amorphous In-Ga-Zn oxide (In:Ga:Zn = 3:1:1), O atom (bonded to 3 In and 1 Zn at 1.93 to 2.22 Å), defect-free, quenched sample 5 by r2SCAN with semicore states (remark: such values missed their lab check; a learned potential made the glass) => quadrupole coupling C_Q of ¹⁷O -2.09 MHz
amorphous InZnO_x (In/Zn = 2/1), O atom (bonded to 2 In and 1 Zn at 1.95 to 2.09 Å), quenched, defect-free, sample ID 5 by r2SCAN with semicore states (remark: such values missed their lab check; a learned potential made the glass) => quadrupole coupling C_Q of ¹⁷O 5.01 MHz
amorphous mixed oxide of indium, gallium and zinc in the atomic proportions 4:2:3, O atom (bonded to 2 Ga and 1 Zn; 3.34 Å from the defect) at an O vacancy (charge 0; the missing O was bonded to 1 In, 1 Ga and 1 Zn; nearest metals Ga at 1.7 Å, Zn at 1.9 Å, In at 2.4 Å, Zn at 3.0 Å and Zn at 3.5 Å) by HSE06 on r2SCAN geometries (remark: such values missed their lab check; a learned potential made the glass) => quadrupole coupling C_Q of ¹⁷O 4.78 MHz
amorphous mixed oxide of indium, gallium and zinc in the atomic proportions 2:3:1, O atom (bonded to 2 In and 1 Ga; 3.72 Å from the defect) at interstitial H (charge -1; as H on metal; nearest metals Ga at 1.5 Å, Ga at 2.4 Å, Ga at 2.8 Å, Ga at 3.1 Å and Ga at 3.3 Å) by LAK on r2SCAN geometries (remark: such values missed their lab check; a learned potential made the glass; usually not the lowest form at this charge; includes a lasting rearrangement of the glass) => quadrupole coupling C_Q of ¹⁷O 5.68 MHz
amorphous Ga-Zn oxide (Ga:Zn = 1:2), O atom (bonded to 1 Ga and 3 Zn; 2.89 Å from the defect) at an O vacancy (charge +2; the missing O was bonded to 1 Ga and 3 Zn; nearest metals Zn at 2.3 Å, Zn at 2.8 Å, Zn at 3.3 Å, Zn at 3.3 Å and Zn at 3.6 Å) by DFT-r2SCAN (remark: such values missed their lab check; a learned potential made the glass; includes a lasting rearrangement of the glass) => quadrupole coupling C_Q of ¹⁷O 2.54 MHz, field-gradient asymmetry η 0.87
amorphous InGaO_x (In/Ga = 1/5), O atom (bonded to 3 Ga at 1.84 to 1.95 Å) (the higher in coupling of 2 such), quenched, defect-free, sample ID 7 by r2SCAN with semicore states (remark: such values missed their lab check; a learned potential made the glass) => quadrupole coupling C_Q of ¹⁷O 5.40 MHz
amorphous mixed oxide of indium, gallium and zinc in the atomic proportions 1:3:6, O atom (bonded to 4 Zn; 3.69 Å from the defect) at an O vacancy (charge +2; the missing O was bonded to 1 Ga and 2 Zn; nearest metals Zn at 1.8 Å, Ga at 2.4 Å, Zn at 2.5 Å, Zn at 2.7 Å and Ga at 2.8 Å) by DFT-r2SCAN (remark: such values missed their lab check; a learned potential made the glass; includes a lasting rearrangement of the glass) => quadrupole coupling C_Q of ¹⁷O 2.19 MHz, field-gradient asymmetry η 0.53
amorphous InGaO_x (In/Ga = 1/2), O atom (bonded to 2 In and 2 Ga; 3.10 Å from the defect) at an O vacancy holding one H (charge +1; as H on metal; the missing O was bonded to 2 In and 1 Ga; nearest metals Ga at 1.9 Å, In at 2.7 Å, Ga at 3.0 Å, Ga at 3.2 Å and In at 3.2 Å) by HSE06 on r2SCAN geometries (remark: such values missed their lab check; a learned potential made the glass) => quadrupole coupling C_Q of ¹⁷O 3.15 MHz
amorphous mixed oxide of indium, gallium and zinc in the atomic proportions 2:1:2, O atom (bonded to 3 In and 1 Zn at 1.97 to 2.23 Å), quenched, defect-free, sample ID 6 by LAK on r2SCAN geometries (remark: such values missed their lab check; a learned potential made the glass; the sign means little, as η is near 1) => quadrupole coupling C_Q of ¹⁷O -1.74 MHz
amorphous In-Ga-Zn oxide (In:Ga:Zn = 2:1:3), O atom (of a hydroxyl; neighbours Zn at 2.05 Å (which has 4 O), In at 2.16 Å (5 O), In at 2.51 Å (6 O); H at 0.988 Å; 0.99 Å from the defect) at two interstitial H from a split H2 (charge 0; as one H on metal and a hydroxyl; the metals nearest to either H are Zn at 1.7 Å, Zn at 1.8 Å, Zn at 2.2 Å, In at 2.6 Å and In at 2.8 Å) by LAK on r2SCAN geometries (remark: such values missed their lab check; a learned potential made the glass) => quadrupole coupling C_Q of ¹⁷O -4.89 MHz, field-gradient asymmetry η 0.39
amorphous GaZnO_x (Ga/Zn = 1/1), O atom (bonded to 2 Ga and 1 Zn; 3.20 Å from the defect) at an O vacancy (charge 0; the missing O was bonded to 2 Ga and 1 Zn; nearest metals Ga at 1.6 Å, Zn at 1.7 Å, Ga at 2.8 Å, Zn at 3.0 Å and Ga at 3.2 Å) by LAK on r2SCAN geometries (remark: such values missed their lab check; a learned potential made the glass) => quadrupole coupling C_Q of ¹⁷O 5.03 MHz
amorphous mixed oxide of indium, gallium and zinc in the atomic proportions 1:2:1, O atom (bonded to 1 In and 2 Ga; 3.18 Å from the defect) at an O vacancy with one H 2.4 Å away (charge -1; as H on metal; the missing O was bonded to 3 Ga; the metals nearest to the vacant site are Ga at 1.4 Å, Zn at 2.0 Å, Ga at 2.3 Å, Zn at 3.0 Å and Ga at 3.2 Å) by HSE06 on r2SCAN geometries (remark: such values missed their lab check; a learned potential made the glass; metals trap two of the electrons, and in HSE06 such forms are almost never as stable as charge +1) => quadrupole coupling C_Q of ¹⁷O 3.66 MHz
amorphous mixed oxide of indium, gallium and zinc in the atomic proportions 3:2:1, O atom (bonded to 4 In at 2.16 to 2.32 Å), quenched, defect-free, sample ID 8 by r2SCAN with semicore states (remark: such values missed their lab check; a learned potential made the glass; the sign means little, as η is near 1) => quadrupole coupling C_Q of ¹⁷O 2.90 MHz
low-density amorphous structure of InGaZnO4 at 5.53 grams per cubic centimetre, O atom (bonded to 3 In; 2.95 Å from the defect) at an O vacancy with one H 2.5 Å away (charge -1; as H on metal; the missing O was bonded to 4 In; the metals nearest to the vacant site are In at 1.9 Å, In at 2.0 Å, In at 2.5 Å, In at 2.7 Å and Ga at 3.6 Å) by DFT-r2SCAN (remark: such values missed their lab check; a learned potential made the glass; metals trap two of the electrons, and in HSE06 such forms are almost never as stable as charge +1; includes a lasting rearrangement of the glass) => quadrupole coupling C_Q of ¹⁷O 3.58 MHz, field-gradient asymmetry η 0.52
amorphous GaZnO_x (Ga/Zn = 2/1), O atom (bonded to 3 Ga; 3.26 Å from the defect) at interstitial H (charge -1; as a hydroxyl; nearest metals Ga at 2.4 Å, Ga at 2.6 Å, Ga at 2.8 Å, Ga at 2.9 Å and Ga at 3.1 Å) by HSE06 on r2SCAN geometries (remark: such values missed their lab check; a learned potential made the glass; metals trap two of the electrons) => quadrupole coupling C_Q of ¹⁷O 5.11 MHz
amorphous InZnO_x (In/Zn = 5/1), O atom (bonded to 2 In and 2 Zn; 3.72 Å from the defect) at interstitial H (charge +1; as a hydroxyl; nearest metals Zn at 2.3 Å, Zn at 2.3 Å, In at 2.5 Å, In at 2.6 Å and In at 2.7 Å) by DFT-r2SCAN (remark: such values missed their lab check; a learned potential made the glass) => quadrupole coupling C_Q of ¹⁷O 1.56 MHz, field-gradient asymmetry η 0.52
amorphous InGaO_x (In/Ga = 1/1), O atom (neighbours Ga at 1.92 Å (which has 5 O), In at 2.11 Å (5 O), In at 2.23 Å (6 O), In at 2.40 Å (4 O); 2.73 Å from the defect) at an O vacancy (charge 0; the missing O was bonded to 2 In and 1 Ga; nearest metals Ga at 1.6 Å, In at 2.0 Å, In at 2.3 Å, In at 3.6 Å and In at 3.7 Å) by LAK on r2SCAN geometries (remark: such values missed their lab check; a learned potential made the glass) => quadrupole coupling C_Q of ¹⁷O -2.14 MHz, field-gradient asymmetry η 0.16
amorphous mixed oxide of indium, gallium and zinc in the atomic proportions 1:1:2, O atom (bonded to 2 In and 1 Ga; 2.82 Å from the defect) at interstitial H (charge +1; as a hydroxyl; nearest metals Ga at 2.5 Å, In at 2.6 Å, In at 2.7 Å, Ga at 2.9 Å and Zn at 3.0 Å) by HSE06 on r2SCAN geometries (remark: such values missed their lab check; a learned potential made the glass) => quadrupole coupling C_Q of ¹⁷O 5.59 MHz
amorphous GaZnO_x (Ga/Zn = 5/1), O atom (bonded to 3 Ga and 1 Zn at 1.94 to 2.07 Å), quenched, defect-free, sample ID 6 by LAK on r2SCAN geometries (remark: such values missed their lab check; a learned potential made the glass) => quadrupole coupling C_Q of ¹⁷O -3.10 MHz
amorphous In-Zn oxide (In:Zn = 1:1), O atom (bonded to 1 In and 3 Zn; 2.93 Å from the defect) at an O vacancy holding one H (charge +1; as H on metal; the missing O was bonded to 1 In and 2 Zn; nearest metals Zn at 1.8 Å, Zn at 1.9 Å, In at 2.4 Å, In at 3.4 Å and Zn at 3.5 Å) by DFT-r2SCAN (remark: such values missed their lab check; a learned potential made the glass) => quadrupole coupling C_Q of ¹⁷O -1.80 MHz, field-gradient asymmetry η 0.29
amorphous GaZnO_x (Ga/Zn = 1/5), O atom (bonded to 4 Zn; 3.75 Å from the defect) at an O vacancy (charge 0; the missing O was bonded to 1 Ga and 2 Zn; nearest metals Zn at 1.6 Å, Zn at 1.6 Å, Ga at 2.4 Å, Zn at 2.7 Å and Zn at 2.8 Å) by LAK on r2SCAN geometries (remark: such values missed their lab check; a learned potential made the glass) => quadrupole coupling C_Q of ¹⁷O 2.24 MHz
amorphous In-Ga-Zn oxide (In:Ga:Zn = 1:4:1), O atom (bonded to 1 In, 1 Ga and 1 Zn; 2.63 Å from the defect) at interstitial H (charge -1; as H on metal; nearest metals In at 1.9 Å, Ga at 1.9 Å, Zn at 2.6 Å, Ga at 2.8 Å and Zn at 3.1 Å) by LAK on r2SCAN geometries (remark: such values missed their lab check; a learned potential made the glass; usually not the lowest form at this charge; includes a lasting rearrangement of the glass) => quadrupole coupling C_Q of ¹⁷O 3.24 MHz
amorphous mixed oxide of indium, gallium and zinc in the atomic proportions 2:1:1, O atom (bonded to 3 In and 1 Ga; 3.88 Å from the defect) at interstitial H (charge -1; as a hydroxyl; nearest metals In at 2.4 Å, Ga at 2.5 Å, In at 2.8 Å, In at 2.8 Å and In at 3.2 Å) by LAK on r2SCAN geometries (remark: such values missed their lab check; a learned potential made the glass; it may ionize in a larger cell; metals trap two of the electrons, and in HSE06 such forms are almost never as stable as charge +1; includes a lasting rearrangement of the glass; the sign means little, as η is near 1) => quadrupole coupling C_Q of ¹⁷O 2.03 MHz
amorphous In-Ga oxide (In:Ga = 3:1), O atom (bonded to 2 In and 1 Ga; 3.27 Å from the defect) at an O vacancy (charge 0; the missing O was bonded to 3 In and 1 Ga; nearest metals In at 1.7 Å, In at 2.0 Å, Ga at 2.4 Å, In at 2.7 Å and In at 3.6 Å) by LAK on r2SCAN geometries (remark: such values missed their lab check; a learned potential made the glass) => quadrupole coupling C_Q of ¹⁷O 3.72 MHz
amorphous InZnO_x (In/Zn = 1/3), O atom (neighbours Zn at 1.91 Å (which has 4 O), Zn at 1.93 Å (4 O), In at 2.08 Å (4 O); 2.58 Å from the defect) at an O vacancy holding two H (charge 0; as two H on metals; the missing O was bonded to 3 In and 1 Zn; nearest metals In at 1.7 Å, Zn at 2.3 Å, In at 2.4 Å, In at 2.7 Å and In at 3.6 Å) by HSE06 on r2SCAN geometries (remark: such values missed their lab check; a learned potential made the glass; the sign means little, as η is near 1) => quadrupole coupling C_Q of ¹⁷O 5.31 MHz, field-gradient asymmetry η 0.93
amorphous mixed oxide of indium, gallium and zinc in the atomic proportions 1:1:4, O atom (bonded to 4 Zn; 2.97 Å from the defect) at interstitial H (charge -1; as a hydroxyl; nearest metals Zn at 2.5 Å, Zn at 2.5 Å, Zn at 2.5 Å, Zn at 2.8 Å and Ga at 3.2 Å) by HSE06 on r2SCAN geometries (remark: such values missed their lab check; a learned potential made the glass; it may ionize in a larger cell; metals trap two of the electrons, and in HSE06 such forms are almost never as stable as charge +1) => quadrupole coupling C_Q of ¹⁷O 3.66 MHz
amorphous mixed oxide of indium, gallium and zinc in the atomic proportions 4:1:1, O atom (bonded to 3 In and 1 Ga; 2.84 Å from the defect) at an O vacancy holding one H (charge -1; as H on metal; the missing O was bonded to 3 In; nearest metals In at 1.4 Å, In at 2.2 Å, In at 2.6 Å, In at 3.6 Å and Ga at 3.8 Å) by DFT-r2SCAN (remark: such values missed their lab check; a learned potential made the glass; metals trap two of the electrons, and in HSE06 such forms are almost never as stable as charge +1; includes a lasting rearrangement of the glass) => quadrupole coupling C_Q of ¹⁷O 2.30 MHz, field-gradient asymmetry η 0.85
Ga2O3 with an amorphous structure, O atom (bonded to 3 Ga; 2.77 Å from the defect) at an O vacancy holding one H (charge -1; as H on metal; the missing O was bonded to 3 Ga; nearest metals Ga at 1.6 Å, Ga at 1.9 Å, Ga at 2.1 Å, Ga at 3.2 Å and Ga at 3.4 Å) by LAK on r2SCAN geometries (remark: such values missed their lab check; a learned potential made the glass; metals trap two of the electrons) => quadrupole coupling C_Q of ¹⁷O 5.95 MHz
amorphous InGaO_x (In/Ga = 2/1), O atom (bonded to 2 In and 1 Ga; 1.77 Å from the defect) at interstitial H (charge -1; as a hydroxyl; nearest metals Ga at 2.3 Å, Ga at 2.4 Å, In at 2.6 Å, In at 2.8 Å and Ga at 3.0 Å) by LAK on r2SCAN geometries (remark: such values missed their lab check; a learned potential made the glass; it may ionize in a larger cell; metals trap two of the electrons, and in HSE06 such forms are almost never as stable as charge +1; includes a lasting rearrangement of the glass; the sign means little, as η is near 1) => quadrupole coupling C_Q of ¹⁷O -4.67 MHz